DFT results

1. Ta(N(CH3)2)5(g) + CH3OH(g) → Ta(N(CH3)2)4(CH3O)(g) + HN(CH3)2(g): ωB97X-D3(BJ) d(Ta–O) of the new bond in the first product 1.97 Å, MBO(Ta–O) for the new bond in the first product 0.95, Hirshfeld partial charge on the Ta atom of the first product 0.75 e, d(H–N) of the new bond in the second product 1.01 Å, MBO of the newly formed H–N bond in product 2 0.98
2. substitutional Rh at a site 1.8 Å below the Cu(100) surface: rev-vdW-DF2 signed vertical distance of Rh above the clean slab's top atoms -1.69 Å, displacement Δr of Rh from its nominal lattice site 0.06 Å, r(Rh–nearest Cu) 2.54 Å, Bader charge of the rhodium atom -0.37 e, maximum relaxation distance of any host atom 0.07 Å
3. amorphous phase of In-Ga-Zn-O with 1:4:1 cation stoichiometry, O atom (neighbours Ga at 1.81 Å (which has 4 O), Ga at 1.90 Å (3 O), Ga at 2.04 Å (5 O); 2.89 Å from the defect) at an O vacancy (charge 0; the missing O was bonded to 1 In and 2 Ga; nearest metals Ga at 1.3 Å, Ga at 1.6 Å, In at 2.2 Å, In at 3.4 Å and Ga at 3.4 Å): r2SCAN with a full core hole (remark: such values missed their lab check; a learned potential made the glass) ΔE_onset (O K-edge XAS, relative to the same atom without the defect) -0.08 eV, O K-edge NEXAFS centroid shift referenced to the same atom without the defect 0.10 eV
4. bare wurtzite ZnO(10-10), etch step SOCl2(g) → Cl (on 2 Zn) + SOCl (on 1 O and 1 Zn), with the surface's Zn-O formed, and Zn-O parted (SOCl2 breaking its S-Cl bond), 1.34 nm² cell: r2SCAN+rVV10 (remark: not checked against measurements) adsorption energy E_ads before reaction (negative = exothermic) -0.84 eV
5. α-AlF3(01-12) with an added AlF3 monomer, ligand transfer F* + Al(CH3)3 → CH3* + AlF(CH3)2, which hands CH3 to the added Al atom (originally bonded to 5 F; already with 2 CH3 in place of as many F), A = 1.92 nm² per surface cell: r2SCAN+rVV10 (remark: this method missed its lab check on barriers; a lower path may exist; other bonds change too; the product has a lower form; the saddle may be that of another motion) effective barrier including desorption, defined as the largest rise from any state to a later state 3.35 eV
6. Ge on 1L 1T-PtSe2 (one adsorbed atom): PBEsol (remark: not checked against measurements) energy of adsorption from the free atom (negative for stable adsorption) -2.658 eV
7. (2×1) Si(100) with one bromine atom chemisorbed on each atom of the surface dimers, etch step F2(g) → F (on a further Br) + F (on the site's neighbour Br), with the surface's Si-Br parted (the first reaction of F2 near the Si-Si back bond of (*Si)2SiBr2; once the site has reacted with 1 Br2), 1.18 nm² slab model: r2SCAN+rVV10 (remark: includes the strain of a crowded layer; its k-points omit Γ, so the gap may be too wide; one ligand starts as a bridge to another atom) vacuum-aligned HOMO level of the starting slab -5.82 eV, energy of the lowest unoccupied state of the initial slab, referenced to vacuum -4.41 eV
8. clean Ir(111), band of the symmetric C-H stretch of CH3 bonded to C (the higher in wavenumber of 2 such; one mode per cell) at the reacting site before the step ZnEt* → Zn* + Et* (earlier: ZnEt2 dissociates at its bond to Et), A_cell = 1.0 nm²: PBEsol (remark: not checked against measurements) IR band intensity per simulation cell (electric field along the surface normal) 8.1 km/mol